Calculated properties

Eu2MgH6 (space group P-3m1, no. 164) by r2SCAN => density 5.44 g/cm³, energy above competing phases 7 meV/atom, cohesive energy 2.78 eV/atom
Fe5Ti3O14 (space group Cm, no. 8) by r2SCAN+U => magnetic moment 0.00 μB per atom
LaCeSb (space group I4/mmm, no. 139) by PBE => volume 30.9 Å³ per atom
Hg4O2BrF (space group Cc, no. 9) by r2SCAN+rVV10 => magnetic moment 0.00 μB per atom